According to r²SCAN, an In atom (bonded to 5 O at 2.07 to 2.25 Å) in low-density amorphous InGaZnO$_{4}$ (5.24 g/cm³) (quenched, defect-free, sample ID 6) (remark: such values missed their lab check, which had only other elements; a learned potential made the glass) has an indium-115 quadrupolar coupling C_Q of -298 MHz and an asymmetry parameter of the nuclear quadrupole interaction of 0.59.